Ba$_{4}$Cd$_{2}$Bi$_{3}$As [Cm] by DFT-PBEsol -> enthalpy of formation -0.83 eV per atom
SrCaAg4S4 [C2/m] by DFT-HSE06 -> enthalpy of formation -1.01 eV per atom